First-principles data

DD-PBE0 on HSE06 geometries run on 4H-silicon carbide (P6₃mc), silicon-site magnesium adjacent to silicon-site titanium, 4H polytype, charge -1, spin 1/2, on the quasi-cubic site of Si and the quasi-cubic site of Si, about C1 symmetry, nucleus: Si with 4 C at 1.85 to 1.88 Å, 1.85 Å from the atom with the most spin (remark: the isotropic part lacks core polarization) finished: A_iso(²⁹Si) = 26.4 MHz, anisotropic ²⁹Si hyperfine constant b (A∥ = a + 2b) = 0.58 MHz
DD-PBE0 on HSE06 geometries run on alpha-quartz SiO2 (P3221), Hf on Si's site next to interstitial Na, charge 0, spin 1/2, about C1 symmetry, nucleus: Si with 4 O at 1.58 to 1.64 Å, 3.52 Å from the atom with the most spin (remark: this charge is never the stable one; the isotropic part lacks core polarization) finished: A_iso(²⁹Si) = -5.18 MHz, anisotropic ²⁹Si hyperfine constant b (A∥ = a + 2b) = -0.71 MHz
HSE run on c-silicon, substitutional gallium dopant adjacent to a substitutional platinum dopant, charge 0, spin 1/2, about Cs symmetry, nucleus: Si with 4 Si at 2.35 to 2.36 Å, 3.95 Å from the atom with the most spin, mean of 2 alike (remark: the isotropic part lacks core polarization) finished: A_iso(²⁹Si) = -24.0 MHz, anisotropic ²⁹Si hyperfine constant b (A∥ = a + 2b) = -4.84 MHz
PBEsol on HSE06 geometries run on sinoite (disilicon dinitride oxide), silicon-site manganese, charge -2, spin 5/2, about C1 symmetry, nucleus: Si with 1 O at 1.64 Å and 3 N at 1.64 to 1.75 Å, 3.0 Å from the atom with the most spin (remark: the isotropic part lacks core polarization) finished: A_iso(²⁹Si) = -4.96 MHz, anisotropic ²⁹Si hyperfine constant b (A∥ = a + 2b) = -0.50 MHz
r2SCAN on HSE06 geometries run on alpha-Al2O3 (R-3c), Si on Al's site next to Si on Al's site, charge +1, spin 1/2, about C1 symmetry, nucleus: Si with 3 O at 1.70 to 1.73 Å, part of the defect and with the most spin (remark: this charge is never the stable one; the isotropic part lacks core polarization) finished: A_iso(²⁹Si) = -2349 MHz, anisotropic ²⁹Si hyperfine constant b (A∥ = a + 2b) = -49.7 MHz
r2SCAN on HSE06 geometries run on β-Si3N4 (P63/m), Nb on Si's site, charge 0, spin 1/2, about Cs symmetry, nucleus: Si with 4 N at 1.69 to 1.74 Å, 3.03 Å from the atom with the most spin, mean of 2 alike (remark: the isotropic part lacks core polarization) finished: A_iso(²⁹Si) = -39.3 MHz, anisotropic ²⁹Si hyperfine constant b (A∥ = a + 2b) = -2.43 MHz
HSE run on HfSiO4 (I41/amd), F on O's site next to a vacancy of O, charge 0, spin 1/2, about Cs symmetry, nucleus: Si with 2 O at 1.69 Å, with the most spin (remark: this charge is never the stable one; the isotropic part lacks core polarization) finished: A_iso(²⁹Si) = -18.0 MHz, anisotropic ²⁹Si hyperfine constant b (A∥ = a + 2b) = -58.4 MHz
r2SCAN on HSE06 geometries run on zinc-blende SiGe (F-43m), P on Ge's site next to Sb on Si's site, an ordered alloy, charge +1, spin 1/2, about C3v symmetry, nucleus: Si with 4 Ge at 2.40 Å, 5.83 Å from the atom with the most spin, mean of 3 alike (remark: the isotropic part lacks core polarization) finished: A_iso(²⁹Si) = -25.1 MHz, anisotropic ²⁹Si hyperfine constant b (A∥ = a + 2b) = -1.18 MHz
HSE run on wurtzite gallium nitride, gallium-site manganese adjacent to gallium-site silicon, charge 0, spin 5/2, about Cs symmetry, nucleus: Si with 4 N at 1.74 to 1.79 Å, part of the defect, 3.18 Å from the atom with the most spin (remark: the isotropic part lacks core polarization) finished: A_iso(²⁹Si) = -2.71 MHz, anisotropic ²⁹Si hyperfine constant b (A∥ = a + 2b) = -0.49 MHz